DFT results

Cs2CuNbS4 [Fddd] was studied in r²SCAN+SOC, where its energy separation of the spin-split valence bands equals 0.00 meV, its spin-splitting parameter α of the valence band equals 0.00 eV Å, its SOC-induced conduction-band spin splitting equals 0.00 meV and its spin-splitting coefficient αCB equals 0.00 eV Å.
Within r²SCAN+U, orthorhombic Pt3CuO6 [#65] is found to have an unscreened intraband plasma energy of 1.88 eV, a lowest principal unscreened plasma frequency of 0.94 eV, a lowest plasmon energy of 0.81 eV, a spectral width of the transmission window above the plasmon of 0.14 eV, a total solar absorptance of an opaque surface of 68 % and a daylight transmission at 10 nm thickness of 47 %.